DFT results

When the S_O-S_O associate in m-hafnium oxide (charge -1, spin 1/2, on the O site with 3 Hf at a mean 2.08 Å and the O site with 3 Hf at a mean 2.08 Å, about C1 symmetry, nucleus: O with 3 Hf at 2.00 to 2.13 Å, 3.28 Å from the atom with the most spin) is calculated with HSE06, the isotropic ¹⁷O hyperfine coupling a is -11.9 MHz, the axial ¹⁷O hyperfine coupling b (A∥ = a + 2b) is -4.79 MHz, the quadrupole coupling eQVzz/h of ¹⁷O is 1.14 MHz, the field-gradient asymmetry η is 0.71, the net spin on the atom (in its Voronoi cell) is 0.071 electrons and the net s spin on the atom (in its PAW sphere) is 0.001 electrons.

When a Pt_i center in corundum (alumina) (charge -1, spin 1/2, about C1 symmetry, nucleus: O with 3 Al at 1.77 to 1.95 Å, 2.68 Å from the atom with the most spin) is calculated with PBEsol on HSE06 geometries (remark: this charge is never the stable one), the isotropic ¹⁷O hyperfine coupling a is -31.4 MHz, the axial ¹⁷O hyperfine coupling b (A∥ = a + 2b) is -2.47 MHz, the quadrupole coupling eQVzz/h of ¹⁷O is 1.64 MHz and the net spin on the atom (in its Voronoi cell) is 0.018 electrons.

When the Nb_Zr-F_i associate in monoclinic zirconia (P21/c) (charge -2, spin 1, about C1 symmetry, nucleus: O with 3 Zr at 2.14 to 2.22 Å and 1 Nb at 2.22 Å, 2.22 Å from the atom with the most spin) is calculated with r2SCAN on HSE06 geometries (remark: in a test radical the isotropic part was over 25% off the all-electron value), the isotropic ¹⁷O hyperfine coupling a is -1.27 MHz and the axial ¹⁷O hyperfine coupling b (A∥ = a + 2b) is 1.34 MHz.

We ran DD-PBE0 on HSE06 geometries on the Mg_Hf-Ti_Hf associate in ordered Hf0.5Zr0.5O2 (Pc) (polar orthorhombic phase, Hf and Zr in alternate (001) planes, charge -1, spin 1/2, about C1 symmetry, nucleus: O with 2 Zr at 2.04 to 2.15 Å and 1 Hf at 2.15 Å, 2.81 Å from the atom with the most spin) (remark: this charge is never the stable one) and found that its isotropic ¹⁷O hyperfine coupling a is -4.82 MHz, its axial ¹⁷O hyperfine coupling b (A∥ = a + 2b) is -4.35 MHz, its quadrupole coupling eQVzz/h of ¹⁷O is 2.14 MHz and its net spin on the atom (in its Voronoi cell) is 0.023 electrons.